Calculated properties

[mTASK] rutile copper(II) fluoride (P4_2/mnm) (remark: not the ground state): net magnetic moment = 0.0 μB per atom
[r2SCAN meta-GGA] AgCuFe2Li6 (Cm): net magnetic moment = 0.5 μB per atom
[LDA (VWN)] FeI3Rb (P6_3/mmc), spins parallel: net magnetic moment = 0.8 μB per atom
[WC] Cu2GaMn (Fm-3m), started as I4/mmm: net magnetic moment = 0.9 μB per atom
[GGA-PBEsol] LiNi5P (P4/mmm): net magnetic moment = 0.1 μB per atom
[HSE06 hybrid DFT] CoPt4Ru2Ti (P4/mmm) (remark: not the ground state): net magnetic moment = 0.7 μB per atom
[HSE06 hybrid DFT] FeIr2Rh (I-4m2): net magnetic moment = 1.0 μB per atom
[HSE06 hybrid DFT] CmCl3 (P6_3/m), +2.4% shear strain between [11-20] and [1-100]: net magnetic moment = 1.8 μB per atom
[vdW-DF-C09] CoCu2Sc3 (P4/mmm): net magnetic moment = 0.0 μB per atom
[HSE06 hybrid DFT] CeBr3 (P63/m): net magnetic moment = 0.2 μB per atom
[v2-sregTM] Ti3Pd2PtIn3 (P-62m): net magnetic moment = 0.2 μB per atom
[HSE06 hybrid DFT] Ag2AsMn2S6 (C2/c) (remark: doubtful: the cells may differ in a second way, such as a distortion that only some of them made, so their differences needn't come from the stated change): net magnetic moment = 0.6 μB per atom
[DFT-LDA] Au2FeIn2 (P-3m1): net magnetic moment = 0.6 μB per atom
[rVV10] VPt2S6 (R-3), spins alternating (10-11) planes: net magnetic moment = 0.0 μB per atom
[r2SCAN meta-GGA] F6HoKNaRb (P4_2/mmc): net magnetic moment = 0.4 μB per atom
[GGA-PBEsol] Mn3Ni7PdPt (Pmmm), at 6 GPa: net magnetic moment = 1.2 μB per atom